Computed values

Formula  Space group  Case  Theory  Remark  Result  observed
InSc2N3  P-3m1  (10-10) surface, 11.2 Å film  DFT (LDA)  -  electron affinity 3.77 eV  -
rhombohedral ordered ZnS$_{0.5}$Se$_{0.5}$(11$\bar{2}$0)  R3m  4.0 Å thick  CHGNet 0.3.0+D3(BJ) (machine-learned potential)  -  surface energy 0.49 J/m²  -
K3NaIn4Te8  P422  -  PET-OMAD-S (machine-learned potential)  -  bulk modulus 19 GPa  -
trigonal C1 Ge3  P3m1  -  DFT (LDA)  doubtful  density of states within about 0.4 eV of the Fermi level 0.181 states/eV per atom  -
orthorhombic As2 Ga3 P1(100)  Imm2  5.9 Å thick  DFT-PBE  -  ionization potential 5.05 eV  -
GaTa4Se8  F-43m  neutral Ta interstitial, 26-atom cell, from the pure elements  DFT-r2SCAN  doubtful: it includes the strain energy of another functional's geometry  formation energy 2.56 eV  -
β-gallium(III) oxide(100)  C2/m  17.9 Å thick  DFT-PBEsol  -  ionization potential 7.07 eV  -
orthorhombic ordered Ta$_{0.5}$Nb$_{0.5}$AsO$_5$  Pmc2$_1$  -  SevenNet-0+D3(BJ) (machine-learned potential)  -  volume 16.2 Å³ per atom  -
orthorhombic Ge2 O8 Sn1 Zr1  C222  -  vdW-DF-C09  -  formation energy -2.16 eV per atom  -
orthorhombic Co1 Ge1 Ni1 Si1(010)  Pmn2$_1$  16.0 Å thick  DFT-PBE  -  surface energy 2.05 J/m²  -
zinc-blende Si$_{0.5}$Ge$_{0.5}$(110)  F$\bar{4}$3m  11.9 Å film with H-terminated surfaces  PBE0@PBE  -  calculated band gap 2.33 eV  Si0.5Ge0.5 (alloy, amorphous): optical gap = 1.45 eV (film, hydrogenated a-Si,Ge:H, about 50 at.% Ge, glow discharge, Tauc plot)
monoclinic ordered YSc$_{0.5}$In$_{0.5}$N$_2$  C2/m  -  DFT-PBEsol  -  hole mass (harmonic mean over directions) 0.579 m_e  -
monoclinic ordered Sn$_{1.5}$Ge$_{0.5}$HfN$_4$  Pm  -  GLLB-SC  doubtful  hole mass (harmonic mean over directions) 1.708 m_e  -
NaMoO2  R-3m  -  WC  -  density of states within about 0.2 eV of the Fermi level 0.268 states/eV per atom; mean Fermi velocity 6.488 10⁵ m/s  -
TiS3  -  neutral S vacancy (3-fold site) in a sheet, 32-atom cell  DFT-r2SCAN  doubtful  ionization potential 5.86 eV  -
monoclinic ordered Hf$_{0.5}$Zr$_{0.5}$Se$_2$  P2/c  -  r²SCAN+D3(BJ)  doubtful  mean electron effective mass 0.50 electron masses  -
TaAl  Cmmm  (010) surface, 19.0 Å film  DFT (LDA)  -  calculated band gap 0.00 eV  bulk TaAl (phase not stated): band gap = 0 eV (metallic, no gap)
rhombohedral Ge3 Hf3 N8  R3  -  HSE06@PBE  -  calculated widest gap near the Fermi level 2.236 eV; calculated gap between filled and empty levels 2.236 eV  -
HfGeSi2O8  C2  neutral Si vacancy (site 1 of 2), 24-atom cell  HSE06@PBE  -  calculated widest gap near the Fermi level 2.610 eV; calculated gap between filled and empty levels 2.149 eV; net spin moment of the cell 4 μB; largest spin moment on one atom 0.421 μB  -
monoclinic Ba5 O6 Sr1  C2/m  V$_{\mathrm{O}}^{0}$ defect (next to 4 Ba and 2 Sr), calculated in a cell of 24 atoms  DFT-PBEsol  -  mean outward shift of the defect site's first shell of neighbours 0.102 Å; largest shift of a host atom 0.140 Å  -
trigonal ordered Sc$_{0.5}$Al$_{0.5}$N  P3m1  C$_{\mathrm{N}}$ defect (next to 1 Al and 3 Sc), site fraction 1/18  DFT-r2SCAN  doubtful: it includes the strain energy of another functional's geometry  substitution energy 5.08 eV  -
orthorhombic Al2 In1 Sb3(010)  Imm2  13.5 Å thick  DFT-r2SCAN  -  electron affinity 4.07 eV  -
monoclinic Hf1 Se3 Ta1 Te1  Pm  Cl$_{\mathrm{Se}}$ defect (site 4 of 6), site fraction 1/12  rev-vdW-DF2  -  density of states within about 0.4 eV of the Fermi level 0.450 states/eV per atom  -
CaSb2  P21/m  Ga substituting for Sb (6-fold site), 1 in 16  DFT-PBEsol  -  density of states within about 0.4 eV of the Fermi level 0.312 states/eV per atom  -